First-principles data

DFT (r2SCAN) predicts that CaIrO3-type NaZnF$_{3}$ has an absolute value of the nuclear quadrupole coupling constant of zinc of 6.17 MHz and a highest Zn NQR frequency of 1.79 MHz.
DFT (r2SCAN) gives potassium copper fluoride (KCuF$_{5}$) [#71] an absolute value of the nuclear quadrupole coupling constant of copper of 22.9 MHz and a highest Cu NQR frequency of 11.5 MHz.
r2SCAN+rVV10 gives K2SrMgCl6 [P21/c] an absolute value of the nuclear quadrupole coupling constant of strontium of 3.92 MHz, a highest Sr NQR frequency of 0.610 MHz, a principal EFG component V$_{zz}$ at the Mg site of 0.185 ×10²¹ V/m², a (V$_{xx}$ − V$_{yy}$)/V$_{zz}$ at the Mg site of 0.40, an absolute value of the nuclear quadrupole coupling constant of magnesium of 0.888 MHz and a highest Mg NQR frequency of 0.259 MHz.
DFT (r2SCAN) gives the Ba-Pd-Zn compound BaPdZn [#194] an absolute value of the nuclear quadrupole coupling constant of palladium of 100 MHz, a highest Pd NQR frequency of 30.1 MHz, a principal EFG component V$_{zz}$ at the Zn site of 7.74 ×10²¹ V/m², a (V$_{xx}$ − V$_{yy}$)/V$_{zz}$ at the Zn site of 0.00, an absolute value of the nuclear quadrupole coupling constant of zinc of 22.8 MHz and a highest Zn NQR frequency of 6.85 MHz.
DFT (r2SCAN) predicts that strontium copper aluminum germanide (SrCuAlGe$_{2}$) [#119] has an absolute value of the nuclear quadrupole coupling constant of copper of 7.98 MHz, a highest Cu NQR frequency of 3.99 MHz, a principal EFG component V$_{zz}$ at the Al site of -0.99 ×10²¹ V/m², a (V$_{xx}$ − V$_{yy}$)/V$_{zz}$ at the Al site of 0.00, an absolute value of the nuclear quadrupole coupling constant of aluminum of 3.50 MHz and a highest Al NQR frequency of 1.05 MHz.
r2SCAN+rVV10 gives HgBHS [#160] an absolute value of the nuclear quadrupole coupling constant of hydrogen of 0.128 MHz, a highest H NQR frequency of 0.096 MHz, a principal EFG component V$_{zz}$ at the S site of -12.8 ×10²¹ V/m², a (V$_{xx}$ − V$_{yy}$)/V$_{zz}$ at the S site of 0.00, an absolute value of the nuclear quadrupole coupling constant of sulfur of 21.5 MHz and a highest S NQR frequency of 10.7 MHz.
DFT (r2SCAN) predicts that TiVMo3 [Cmcm] has an absolute value of the nuclear quadrupole coupling constant of vanadium of 0.842 MHz and a highest V NQR frequency of 0.175 MHz.
DFT (r2SCAN) gives the Ca-La-Mg compound CaLa$_{2}$Mg [#71] an absolute value of the nuclear quadrupole coupling constant of lanthanum of 77.7 MHz, a highest La NQR frequency of 15.3 MHz, a principal EFG component V$_{zz}$ at the Mg site of 0.19 ×10²¹ V/m², a (V$_{xx}$ − V$_{yy}$)/V$_{zz}$ at the Mg site of 0.97, an absolute value of the nuclear quadrupole coupling constant of magnesium of 0.904 MHz and a highest Mg NQR frequency of 0.240 MHz.
DFT (r2SCAN) gives Ba2CeTcO6 [Fm-3m] an absolute value of the nuclear quadrupole coupling constant of technetium of 0.288 MHz, a highest Tc NQR frequency of 0.048 MHz, a principal EFG component V$_{zz}$ at the O site of 2.85 ×10²¹ V/m², a (V$_{xx}$ − V$_{yy}$)/V$_{zz}$ at the O site of 0.07, an absolute value of the nuclear quadrupole coupling constant of oxygen of 1.76 MHz and a highest O NQR frequency of 0.529 MHz.
DFT (r2SCAN) gives the Sr-Ir-Ga compound SrIrGa$_{2}$ [#166] an absolute value of the nuclear quadrupole coupling constant of gallium of 53.8 MHz and a highest Ga NQR frequency of 26.9 MHz.
DFT (r2SCAN) gives the Hf-Ta-Rh compound HfTa$_{2}$Rh$_{5}$ [#55] an absolute value of the nuclear quadrupole coupling constant of tantalum of 328 MHz and a highest Ta NQR frequency of 68.5 MHz.
r2SCAN+rVV10 gives lanthanum nickel antimonide (La$_{2}$NiSb$_{4}$) [#115] an absolute value of the nuclear quadrupole coupling constant of nickel of 3.10 MHz and a highest Ni NQR frequency of 1.55 MHz.